Simulation summary

With PET-MAD-S 1.6 (machine-learned potential), we obtain for rocksalt NiO a B0 of 225 GPa. In experiments on NiO (Fm-3m), the bulk modulus is 191 GPa.

Calculations on HfCo2 [Fd-3m, no. 227] with r²SCAN (remark: doubtful) yield a B0 of 184 GPa. In experiments on it, the bulk modulus is 167 GPa.

With SevenNet-l3i5 (machine-learned potential), we obtain for Ru4GeSi3 [Pm, no. 6] a B0 of 205 GPa.

With optB88-vdW, we obtain for HfOS [P2_13, no. 198] a B0 of 148 GPa.

Calculations on Sn2Ge2Se3Te [Pm, no. 6] with rev-vdW-DF2 yield a B0 of 26 GPa.

Calculations on ReMoO6 [P4mm, no. 99] with PET-OMAD-S (machine-learned potential) yield a B0 of 223 GPa.

With PET-OMAD-S (machine-learned potential), we obtain for RbKH2 [P4/mmm] a B0 of 14 GPa.

Calculations on In4Sb3P [P-43m, no. 215] with AM05 yield a B0 of 45 GPa.

Calculations on HgZn5Se2Te4 [P3m1, no. 156] with PET-OMat-S (machine-learned potential) yield a B0 of 44 GPa.

Calculations on Hg2SeTe [P3m1] with LDA yield a B0 of 51 GPa.

Calculations on Pb3SnTe4 [Cmmm, no. 65] with GFN1-xTB (tight binding) yield a B0 of 100 GPa.

With PET-OMat-S (machine-learned potential), we obtain for Sc2AlGa3N6 [P2/m] a B0 of 192 GPa.